First-principles data

[r²SCAN molecular dynamics] bare non-crystalline Al2O3, recoil ejection of Al from the surface, one trajectory with 19.55 eV imparted along the outward normal to Al lying 1.23 Å below the uppermost atom and held to the surface by 4 Al-O bonds, 1.11 nm² surface cell at 0 K (remark: a learned potential made the glass): Al kinetic energy perpendicular to the surface at 41.75 fs = 5.17 eV, Al kinetic energy perpendicular to the surface at 49.37 fs = 4.38 eV, Al kinetic energy perpendicular to the surface at 59.38 fs = 3.63 eV, Al kinetic energy perpendicular to the surface at 70.33 fs = 3.07 eV, Al kinetic energy perpendicular to the surface at 80.11 fs = 2.75 eV
[r²SCAN molecular dynamics] bare Al(110), recoil ejection of Al from the surface, kick along the outward normal to the Al atom, which has 11 Al-Al bonds to the surface and lies 1.28 Å below the highest atom, 0.90 nm² cell at 0 K, one trajectory after a recoil of 5.462 eV: Al kinetic energy perpendicular to the surface at 8.59 fs = 5.06 eV, Al kinetic energy perpendicular to the surface at 17.82 fs = 4.46 eV, Al kinetic energy perpendicular to the surface at 25.88 fs = 4.28 eV, Al kinetic energy perpendicular to the surface at 35.66 fs = 4.23 eV, Al kinetic energy perpendicular to the surface at 43.9 fs = 4.03 eV, Al kinetic energy perpendicular to the surface at 54.2 fs = 3.55 eV